hexagonal Cr3 Ta4 V5 (P-6m2, no. 187) by r2SCAN → shear modulus G 85 GPa, Young modulus 226 GPa
tetragonal B2 Cr2 V1 (P42/mnm, no. 136) by r2SCAN → shear modulus G 226 GPa, Young modulus 544 GPa
orthorhombic Nb2 Sn1 Ta1 (Ama2, no. 40) by PBE → shear modulus G 31 GPa, Young modulus 88 GPa
Zr3Fe3Ga2Si (P-62m), no spin by PBE → shear modulus G 80 GPa, Young modulus 205 GPa
hexagonal B2 Sn1 Te1 Ti4 (P-6m2, no. 187), ISPIN = 1 by r2SCAN → shear modulus G 85 GPa, Young modulus 208 GPa
orthorhombic As2 Cd1 Ra2 (Cmc21, no. 36) by r²SCAN+rVV10 → shear modulus G 20 GPa, Young modulus 51 GPa
LaPd2Al3 (P6/mmm) by r2SCAN → shear modulus G 57 GPa, Young modulus 146 GPa
orthorhombic As2 Na2 Pd1 (Cmcm, no. 63) by r²SCAN+rVV10 → shear modulus G 10 GPa, Young modulus 28 GPa